Simulation summary

## boron nitride [#216], nitrogen recoil atom, single 97.2 eV recoil event, 4 B nearest neighbours, 184-atom supercell at 0 K, initial velocity ~3° from [1̄1̄1̄] and 3° from the vector to one of those neighbours, aimed to miss the B atom 1.6 Å ahead by 0.1 Å
HSE06 on r2SCAN geometries results
remark: not checked against measurements; run without spin, though a magnetic state lies lower
excess energy of the relaxed damaged cell over the undamaged cell: 21.33 eV

## diamond cubic silicon [#227], Reᵢ, charge 0, spin 1/2, about D2 symmetry, nucleus: Si with 4 Si at 2.35 to 2.39 Å and 1 Re at 2.72 Å, 2.72 Å from the atom with the most spin, mean of 2 alike, the higher in axial coupling's size of 2 such
DD-PBE0 on HSE06 geometries results
Voronoi spin population of the atom: 0.012 electrons

## Ru [P63/mmc], C-F pair (interstitial C and F off-centre on a vacant Ru site), 96-site supercell, 2.36 Å apart, sharing no host neighbours, C beside 5 Ru, F beside 3 Ru
PBEsol on rescaled r2SCAN geometries results
remark: not checked against measurements; may include binding to the vacancy beside F; the interaction reaches far, so further shells and periodic images may matter
binding energy (positive for attraction): 0.859 eV

## fcc Ir Σ9 (221)[11̄0] symmetrical tilt grain boundary containing Mo, number of solute atoms per unit GB area = 1.13 nm⁻²
RPBE results
remark: the same calculation in r2SCAN missed its lab check
segregation energy at the most stable site, relative to the most stable site in bulk Ir (negative = bound): -0.18 eV

## hydrolytic Si–N scission by the acid H₃O⁺(aq) in a SiF₃-N(SiH₃)₂ cluster representing silicon nitride, explicit solvation by 4 further H2O, 1 mol dm⁻³ etchant, by an associative mechanism
ωB97M-V/C-PCM//B3LYP-D4 results
remark: this method missed its lab check; probably too high, as the hydronium must stay beside the bond
G(reactant complex) − G(separated reactants) at 25 °C: 37.9 kJ mol⁻¹
ΔG‡(TS1) vs. separated reactants (Si–O formation, 25 °C): 56.0 kJ mol⁻¹
ΔG for forming the first intermediate, an adduct, from the separate reactants at 25 °C: 58.5 kJ mol⁻¹
G(TS2, 2 H transfers) − G(separated reactants) at 25 °C: 63.1 kJ mol⁻¹
ΔG of the second intermediate vs. separated reactants (adduct, 25 °C): 35.0 kJ mol⁻¹
Gibbs free energy of TS3 (Si-N bond cleavage) relative to the separated reactants at 25 °C: 40.6 kJ mol⁻¹

## N on O's site with added H near the interface of amorphous SiO2 on amorphous InGaZnO4, 1.3 Å into the amorphous InGaZnO4 from interface 1
HISS results
remark: one site in one model; the passivant doesn't stay bonded at the defect; includes a wider rearrangement of the stack; an unsure charge correction; the same calculation in HSE06 missed its lab check
(+6/0) charge transition level above the VBM of amorphous InGaZnO₄: 2.54 eV

## InGaZnO₄ (amorphous, surface OH: 6.9 nm⁻²), band of the W-F stretch of F bonded to W (one mode per cell) at the reacting site after the step O-WF5* + H2O → O-WF4(OH)* + HF (earlier: WF6 binds at O-H and loses F as HF), cell covering 1.2 square nanometres
rev-vdW-DF2 results
remark: such values missed their lab check in r2SCAN+rVV10; one small patch, and a learned potential made the glass; the product may have lower forms
harmonic vibrational wavenumber ν̃: 580 1/cm

## bare β-Ga2O3(010), ligand transfer O* + BF3 → O-BF2* + F*, which hands F to a top Ga atom (originally bonded to 3 O), 1.37 nm² cell
ωB97M-V//r2SCAN+rVV10 results
remark: not checked against measurements; the surface is metastable, as it has a lower form
pre-reaction adsorption energy, negative for a bound state: -2.53 eV
reaction energy with the separated reactants as the zero of energy: -2.84 eV

## bare Pt(111) slab, N atom (bonded to 3 Pt of the surface) of adsorbed atomic N, surface concentration Γ = 0.94 nm⁻²
r2SCAN+rVV10 results
distance from adsorbate N to the bonded surface Pt atom: 1.93 Å
height relative to the topmost heavy atom of the surface before adsorption: 1.0 Å

## B at an Ta site in a-Ta₄N₅, mean value over the sites sampled
PBEsol on r2SCAN geometries results
remark: not checked against measurements; a learned potential made the glass; some hops differ from the host atom's; only 1 site gave a value; sites were chosen for an easy hop of the host's atom
binding energy to a neighboring Ta vacancy (positive = attractive): 0.33 eV
relative activation energy for vacancy hopping vs Ta (barrier difference less binding): -0.40 eV

## adsorbate-free Re(0001) surface, ordered monolayer of the phosphonic acid C6H7O3P (R-PO(OH)2 → RPO3H* + ½ H2, R = phenyl), areal density 4.36 nm⁻², 2-molecule supercell
rev-vdW-DF2 results
remark: this kind of calculation missed its lab check; such tilts were far too large
mean θ_tilt (tail axis to surface normal): 3.5 degrees

## tin at the Σ5 (001) twist grain boundary in face-centered cubic rhodium, one solute per 0.72 nm² of GB, occupying the most loosely packed Rh site
r2SCAN meta-GGA results
remark: this method missed its lab check
segregation energy from substitutional solution in bulk rhodium (negative when the solute is bound): -0.54 eV

## H-decorated V_S near the interface between amorphous HfO₂ and monolayer MoS₂, at a depth of 1.5 Å in single-layer MoS₂ from interface 1
r2SCAN+rVV10 results
remark: one site in one model; shallow levels aren't counted; the passivant doesn't stay bonded at the defect; its depth differs with its charge; a broken-symmetry spin state
most stable charge state for E_F at the valence band maximum of monolayer MoS₂: 1 e
lowest-energy charge state when the Fermi level is at the conduction band edge of the MoS₂ monolayer: -1 e

## ZnTe, potassium on the zinc site
r2SCAN+rVV10 results
potassium Bader net charge at a total defect charge of +1: 0.76 e
potassium Bader net charge at a total defect charge of -1: 0.70 e

## m-hafnium oxide, Al_Hf–Cuᵢ pair, charge +3, spin 1/2, about C1 symmetry, nucleus: Hf with 7 O at 2.01 to 2.31 Å, 2.14 Å from the atom with the most spin
HSE06 hybrid DFT results
Voronoi spin population of the atom: -0.013 electrons
local s-channel spin population (PAW-sphere projection): -0.001 electrons
PAW-sphere p spin population of the atom: -0.001 electrons
N_d↑ − N_d↓ in the atom's PAW sphere: -0.012 electrons

## bixbyite yttrium oxide, Cu_Y, charge 0, spin 1, on the Y site with 6 O at a mean 2.28 Å, about S6 symmetry, nucleus: Cu with 6 O at 2.13 Å, part of the defect and with the most spin
HSE06 hybrid DFT results
remark: transition-metal guests' couplings missed their lab check; the orbital term is left out, and may be large
⁶³Cu anisotropic hyperfine constant b (A∥ = a + 2b): -23.5 MHz

## gas-phase dissociation NbPhCl4⁺ → NbCl4⁺ + Ph
ωB97M-V//ωB97X-D3(BJ) results
remark: not checked against measurements
fragmentation energy at 0 K: 1.24 eV

## the aqueous conversion of [Cu(C6H12NO4)(H2O)2]⁺ (distorted octahedral, doublet, ligand bound by 2 alcohol OH, 1 amine N and 1 carboxyl O, protonated at coordinated alcohol O ×2) to [Cu(C6H12NO4)(H2O)]⁺ (square pyramidal, doublet, ligand bound by 2 alcohol OH, 1 amine N and 1 carboxyl O, protonated at coordinated alcohol O ×2), balanced by liquid water; ligand, in any protonation state: bicinate
PBE0-D3(BJ)/SMD//B3LYP-D4 with no outer waters results
remark: not checked against measurements
standard free energy change ΔG° at 25 °C: -1.5 kJ mol⁻¹

## polar orthorhombic (Pca21) Hf₀.₂₅Zr₀.₇₅O₂ with Al on 6.25% of the cation sites and compensating vacancies on 1.56% of the O sites, zero stress, single Zr₂₃Hf₇Al₂O₆₃ SQS, single domain, axis 1 ∥ long axis, axis 3 ∥ P (fluorite reference)
r2SCAN+rVV10 results
remark: functionals disagree widely
e33^clamped-ion: 0.55 C/m²
relaxed-ion minus clamped-ion piezoelectric constant e33: -1.92 C/m²

## amorphous In-Ga oxide (In:Ga = 1:2), O atom (bonded to 3 Ga; 3.51 Å from the defect) at interstitial H (charge -1; as a hydroxyl; nearest metals Ga at 2.4 Å, In at 2.6 Å, Ga at 2.7 Å, Ga at 2.8 Å and Ga at 3.1 Å)
r2SCAN meta-GGA results
remark: not checked against measurements; a learned potential made the glass; metals trap two of the electrons, and in HSE06 such forms are almost never as stable as charge +1; includes a lasting rearrangement of the glass; without the cell's charged background, about 0.2 eV higher per unit of positive charge; with the core hole its sign may differ
initial-state contribution to the O 1s binding energy shift from the average over O atoms in the defect-free film: 0.14 eV
initial-state O 1s core-level shift (CLS) from the same atom's binding energy in the pristine structure: 0.10 eV

## Ca-alloyed SrTiO₃ perovskite with 4 Ca on the Sr sublattice per 8 formula units, single quasirandom cell, (111) film, biaxial strain ε_∥ = -2%, SG P1
DFT (PBEsol) results
remark: not checked against measurements
mean in-plane stress (positive for tension): -6.4 GPa

## Ni2Al3 [P-3m1], Fe migration by the vacancy mechanism, on Al's site, paired with a vacancy of Al
optB86b-vdW on r2SCAN geometries results
remark: not checked against measurements; activation energies built on it missed their lab check
E_m in the (001) plane: 0.89 eV
upper bound on the 3D migration barrier: 1.00 eV
E_saddle,max (solute hops) − E_min (solute–vacancy pair): 1.00 eV

## H-terminated Ge(111), reaction SiCl2(g) + H* → SiHCl2* (insertion in a surface bond) at a surface Ge atom, cell cross-section 1.25 nm² parallel to the surface
HSE06-D3(BJ)//r2SCAN+rVV10 results
remark: not checked against measurements
activation barrier relative to the adsorbed state: 0.51 eV
energy of the transition state above the separated reactants: -0.16 eV
reverse reaction barrier: 2.09 eV

## single Ni atom adsorbed on Mo(100)
DFT (PBEsol) results
nearest-neighbor Mo distance at the lowest-energy site: 2.46 Å
vertical adatom height in the most favourable adsorption site, referenced to the clean surface's outermost atom: 1.01 Å
Bader charge at the lowest-energy site: -0.61 e
adatom local spin magnetic moment, magnitude, by Hirshfeld analysis at the energetically most favorable site: 0.00 μ_B